First-principles data

[transition-state theory on optB88-vdW//r2SCAN+rVV10 (no better than guessing on published processes)] pristine Cu(111) against AlN(0001) whose top-layer Al atoms carry NH2 (75%) or NH3 (25%), initial uptake of HfCl4 after the inhibitor acetic acid (100 Pa; a layer with a one-molecule gap in each cell wherever it stays), precursor at 10 Pa (remark: r2SCAN+rVV10 missed its lab check on sticking probabilities; first steps on ideal surfaces, not a film's selectivity; the limits are for a further step that takes 1 s or no time; this approach missed its lab check on selectivity; uptake on Cu(111) is rough): lower limit of log10 of the uptake rate on Cu(111) over that on AlN (350 °C) = -2.5, upper limit of log10 of the uptake rate on Cu(111) over that on AlN (350 °C) = 1.0